## CdTe [No. 216], pure shear stress on the (110) plane in the [1-10] direction
r2SCAN results
interatomic distance of the most elongated Cd-Te neighbor pair at 0% applied shear strain: 2.838 Å
interatomic distance of the most elongated Cd-Te neighbor pair at 1.4% applied shear strain: 2.838 Å
interatomic distance of the most elongated Cd-Te neighbor pair at 3.5% applied shear strain: 2.838 Å
interatomic distance of the most elongated Cd-Te neighbor pair at 7% applied shear strain: 2.838 Å
interatomic distance of the most elongated Cd-Te neighbor pair at 10.5% applied shear strain: 2.839 Å
interatomic distance of the most elongated Cd-Te neighbor pair at 14% applied shear strain: 2.840 Å